First-principles data

We ran r²SCAN+rVV10 on glassy Al0.89Hf0.06Zr0.05O1.555 (remark: a learned potential made the glass) and found that its ρ is 3.824 g cm⁻³, its Young's modulus is 167 GPa, its average cation CN is 4.81, its bond length (mean) is 1.860 Å and its energy of formation is -3.29 eV per atom.
We ran r²SCAN on melt-quenched amorphous Fe63Hf14Ni23 (remark: a learned potential made the glass) and found that its ρ is 9.452 g cm⁻³, its ⟨CN⟩ is 12.6, its bond length (mean) is 2.644 Å and its energy of formation is -0.0102 eV per atom.
We ran r²SCAN+rVV10 on glassy Hf0.81Ti0.19O2 (remark: a learned potential made the glass) and found that its ρ is 8.480 g cm⁻³, its Young's modulus is 141 GPa, its average cation CN is 6.22, its bond length (mean) is 2.072 Å and its energy of formation is -3.65 eV per atom.
We ran r²SCAN+rVV10 on amorphous Ta31Hf28Ti21Ge20 oxide (remark: a learned potential made the glass) and found that its ρ is 6.602 g cm⁻³, its Young's modulus is 93.7 GPa, its average cation CN is 5.53, its bond length (mean) is 1.966 Å and its energy of formation is -3.01 eV per atom.
We ran r²SCAN+rVV10 on amorphous Ta66Hf13Si12Zr9 oxide (remark: a learned potential made the glass) and found that its ρ is 7.045 g cm⁻³, its Young's modulus is 95.6 GPa, its average cation CN is 5.62, its bond length (mean) is 1.965 Å and its energy of formation is -3.14 eV per atom.
When glassy Al0.57Hf0.22La0.21OxNy (N/(N+O) = 0.23) is calculated with r²SCAN+rVV10 (remark: a learned potential made the glass), the ρ is 5.599 g cm⁻³, the Young's modulus is 132 GPa, the average cation CN is 5.17, the bond length (mean) is 2.103 Å and the energy of formation is -2.97 eV per atom.
We ran a learned potential on amorphous Si oxynitride with 35% N and found that its ρ is 2.604 g cm⁻³, its atomic number density is 78.29 atoms/nm³ and its average cation coordination is 3.998.
When glassy Ti0.6Zr0.25Al0.15O1.925 is calculated with r²SCAN+rVV10 (remark: a learned potential made the glass), the ρ is 4.311 g cm⁻³, the Young's modulus is 133 GPa, the average cation CN is 5.77, the bond length (mean) is 1.983 Å and the energy of formation is -3.38 eV per atom.
We ran r²SCAN+rVV10 on amorphous Sb39Se37Te24 (remark: a learned potential made the glass) and found that its ρ is 5.482 g cm⁻³, its Young's modulus is 20.7 GPa, its bond length (mean) is 2.739 Å and its energy of formation is -0.118 eV per atom.
We ran a learned potential on glassy As24Ge16Te60 and found that its ρ is 5.243 g cm⁻³, its atomic number density is 29.74 atoms/nm³ and its ⟨r⟩ is 2.653.
When glassy Ge31S12Se57 is calculated with r²SCAN+rVV10 (remark: a learned potential made the glass), the ρ is 3.889 g cm⁻³, the Young's modulus is 16.2 GPa, the ⟨CN⟩ is 2.62, the bond length (mean) is 2.352 Å and the energy of formation is -0.202 eV per atom.
When glassy Si0.5B0.39Ba0.11O1.695 is calculated with r²SCAN+rVV10 (remark: a learned potential made the glass), the ρ is 2.628 g cm⁻³, the Young's modulus is 45.7 GPa, the average cation CN is 4.05, the bond length (mean) is 1.809 Å and the energy of formation is -2.86 eV per atom.
When glassy Ge43S8Sb5Te44 is calculated with r²SCAN+rVV10 (remark: a learned potential made the glass), the ρ is 5.323 g cm⁻³, the Young's modulus is 30.4 GPa, the ⟨CN⟩ is 2.92, the bond length (mean) is 2.665 Å and the energy of formation is 0.0206 eV per atom.
We ran r²SCAN+rVV10 on amorphous Ga50Zn27In23 oxide (remark: a learned potential made the glass) and found that its ρ is 5.767 g cm⁻³, its Young's modulus is 105 GPa, its average cation CN is 4.70, its bond length (mean) is 1.987 Å and its energy of formation is -1.84 eV per atom.
We ran r²SCAN+rVV10 on glassy Zr0.61Hf0.2Y0.19O1.905 (remark: a learned potential made the glass) and found that its ρ is 6.279 g cm⁻³, its Young's modulus is 127 GPa, its average cation CN is 6.46, its bond length (mean) is 2.157 Å and its energy of formation is -3.72 eV per atom.
When glassy Ga25In18Sb25Te32 is calculated with r²SCAN+rVV10 (remark: a learned potential made the glass), the ρ is 5.865 g cm⁻³, the Young's modulus is 37.3 GPa, the ⟨CN⟩ is 3.41, the bond length (mean) is 2.798 Å and the energy of formation is -0.166 eV per atom.
We ran r²SCAN+rVV10 on glassy Hf0.92Sc0.08O1.96 (remark: a learned potential made the glass) and found that its ρ is 9.237 g cm⁻³, its Young's modulus is 147 GPa, its average cation CN is 6.43, its bond length (mean) is 2.106 Å and its energy of formation is -3.74 eV per atom.
When glassy Al0.45Si0.43P0.12O1.835 is calculated with r²SCAN+rVV10 (remark: a learned potential made the glass), the ρ is 2.542 g cm⁻³, the Young's modulus is 83.6 GPa, the average cation CN is 4.13, the bond length (mean) is 1.685 Å and the energy of formation is -2.97 eV per atom.
When glassy In0.51Zn0.23Sn0.13W0.13O1.645 is calculated with r²SCAN+rVV10 (remark: a learned potential made the glass), the ρ is 6.769 g cm⁻³, the Young's modulus is 103 GPa, the average cation CN is 5.40, the bond length (mean) is 2.077 Å and the energy of formation is -1.84 eV per atom.
When glassy Si0.76Y0.24OxNy (N/(N+O) = 0.54) is calculated with r²SCAN+rVV10 (remark: a learned potential made the glass), the ρ is 3.512 g cm⁻³, the Young's modulus is 143 GPa, the average cation CN is 4.56, the bond length (mean) is 1.929 Å and the energy of formation is -2.11 eV per atom.
We ran r²SCAN+rVV10 on amorphous Si56Al17Zn15Na12 oxide (remark: a learned potential made the glass) and found that its ρ is 2.681 g cm⁻³, its Young's modulus is 66.0 GPa, its average cation CN is 4.22, its bond length (mean) is 1.834 Å and its energy of formation is -2.80 eV per atom.
We ran r²SCAN+rVV10 on glassy Sn0.71Ga0.16Zn0.13O1.79 (remark: a learned potential made the glass) and found that its ρ is 6.239 g cm⁻³, its Young's modulus is 114 GPa, its average cation CN is 5.47, its bond length (mean) is 2.034 Å and its energy of formation is -1.75 eV per atom.
We ran r²SCAN+rVV10 on amorphous Ta0.59Hf0.41O2.29 (remark: a learned potential made the glass) and found that its ρ is 8.137 g cm⁻³, its Young's modulus is 113 GPa, its average cation CN is 5.94, its bond length (mean) is 2.025 Å and its energy of formation is -3.28 eV per atom.
We ran r²SCAN on melt-quenched amorphous B26Co12Fe51P11 (remark: a learned potential made the glass) and found that its ρ is 6.962 g cm⁻³, its ⟨CN⟩ is 11.6, its bond length (mean) is 2.398 Å and its energy of formation is -0.0861 eV per atom.